{"compound": "BaCuScTe3", "space_group": "Cmcm", "method": "r2SCAN+rVV10", "remark": "without LO-TO splitting", "highest Γ-point phonon frequency [cm-1]": 216}
{"compound": "Ba2GeO4", "space_group": "Pnma", "method": "r2SCAN", "remark": "without LO-TO splitting", "highest Γ-point phonon frequency [cm-1]": 722}